TaTi$_{2}$B$_{6}$ (P$\bar{3}$1m), neutral boron-site vacancy (V$_\text{B}$), 27-atom cell, chemical potentials of the pure elements by HSE06 (remark: doubtful: it includes the strain energy of another functional's geometry) -> defect formation energy 1.8 eV
AlMo$_{4}$Nb$_{5}$ (P4/mmm), neutral interstitial carbon atom (C$_\text{i}$), 40-atom cell, chemical potentials of the pure elements by N12 (remark: doubtful: it includes the strain energy of another functional's geometry) -> defect formation energy 0.4 eV